{"formula": "Ca₂Zn₃", "sg": "Immm, orthorhombic", "xc": "PBEsol", "longitudinal speed of sound in a polycrystal [km/s]": 4.356, "transverse speed of sound in a polycrystal [km/s]": 2.480, "elastic Debye temperature [K]": 293.7}
{"formula": "ordered Ta₂.₅Nb₁.₅Au", "sg": "Amm2, orthorhombic", "xc": "PBEsol", "longitudinal speed of sound in a polycrystal [km/s]": 4.208, "transverse speed of sound in a polycrystal [km/s]": 1.845, "elastic Debye temperature [K]": 239.3}